Crystal  Symmetry  Case  Theory  Longitudinal modulus, as AMSET was given it [GPa]
ZnHgTe2  I-42d, no. 122  -  strained cells' stresses (r²SCAN)  70
FeSi-type OsSi  -  temperature: 600, bands: hse06, carriers: holes, doping: 19  strained cells' stresses (r²SCAN)  342
HgAs2  P41212, no. 92  temperature: 600, bands: hse06, carriers: electrons, doping: 19  strained cells' stresses (r²SCAN)  77
Pb2In6Ni8TiZr5Hf2Li6  Cm, no. 8  temperature: 300, bands: hse06, carriers: electrons, doping: 19  strained cells' stresses (r²SCAN)  212
Zn2HgSb3  P21/c, no. 14  -  strained cells' stresses (r²SCAN)  77
NiScAs  F-43m, no. 216  temperature: 300, bands: hse06, carriers: holes, doping: 19  strained cells' stresses (r²SCAN)  228
CdSbP  P41212, no. 92  temperature: 600, bands: hse06, carriers: electrons, doping: 19  strained cells' stresses (r²SCAN)  75
cubic Sc2O3  Ia-3, no. 206  temperature: 900, bands: hse06, carriers: electrons, doping: 19  strained cells' stresses (r²SCAN)  298
ZnCs2O2  Ibam, no. 72  temperature: 900, bands: hse06, carriers: electrons, doping: 19  strained cells' stresses (r²SCAN)  38
kesterite-type ZnAg2GeSe4  -  temperature: 600, bands: hse06, carriers: electrons, doping: 19  strained cells' stresses (r²SCAN)  76
As2Te2Se  P21/c, no. 14  temperature: 600, bands: hse06, carriers: electrons, doping: 19  strained cells' stresses (r²SCAN+D4)  34
Bi2Sn2PbAu3Pt2Sc5  Imm2, no. 44  -  strained cells' stresses (r²SCAN)  163
InTe  P63/mmc  temperature: 600, bands: hse06, carriers: holes, doping: 19  strained cells' stresses (r²SCAN+rVV10)  40
TiAuIn  F-43m  temperature: 600, bands: hse06, carriers: electrons, doping: 19  strained cells' stresses (r²SCAN)  181
Cu3TaTe4  Fmm2  -  strained cells' stresses (r²SCAN)  66
Ni2Tl2O7  C2, no. 5  -  strained cells' stresses (r²SCAN+U)  98